First-principles data

Task: estimate the r²SCAN+rVV10 result for C8H8N2O4S2 [P2_1/c, No. 14].
Answer: DOS effective mass m_d* of the conduction band 2.9 m₀, conduction band effective density of states N_c at 300 K 1.2e+20 per cm³, energy offset of the second conduction band from the first 0.00 eV, effective mass of holes 12 m₀, effective hole mass for density of states calculations 15 m₀ and effective DOS N_v (T = 300 K) 1.4e+21 per cm³